DFT results

Within ωB97M-V//ωB97X-D3(BJ), the gas-phase electron-impact dissociative ionization e + InCl3(PH3) → InCl2(PH3)⁺ + Cl + 2e (remark: not checked against measurements) is found to have a thermochemical threshold energy at 0 K of 10.92 eV.
Within HSE06 ΔSCF, an O atom (bonded to 2 Si at 1.59 to 1.65 Å with an angle of 161°; 0.8 Å into the amorphous SiO2 from the interface) in a stack of a-HfO2/a-SiO2 stack (model 2) (remark: atoms' shifts narrowly missed their lab check; one small model of the interface; includes this model's interface dipole) is found to have a core-level O 1s binding-energy shift (relative to the mean line inside the amorphous HfO2) of 1.44 eV.
Within scalar-relativistic ωB97M-V, an isolated neutral F–Cu atom pair (lowest state found, referenced to the free atoms) (remark: not checked against measurements) is found to have an interaction energy (1 Å apart) of 29.75 eV, an interaction energy (1.1 Å apart) of 15.18 eV, an interaction energy (1.2 Å apart) of 6.399 eV, an interaction energy (1.3 Å apart) of 1.251 eV, an interaction energy (1.4 Å apart) of -1.667 eV and an interaction energy (1.5 Å apart) of -3.236 eV.
An O atom (bonded to 2 Si at 1.62 Å with an angle of 152°; 2.0 Å from the defect's centre; 0.1 Å into the amorphous SiO2 from the interface) at a Si dangling bond (backed by two Si and one O) with added F (charge 0; 0.2 Å into the Si from the interface) in a stack of SiO2 film on the Si(001) substrate in model 3 was studied in HSE06 ΔSCF (remark: atoms' shifts narrowly missed their lab check; one small model of the interface), where its core-level O 1s binding-energy shift (relative to the same atom without the defect) equals 0.21 eV.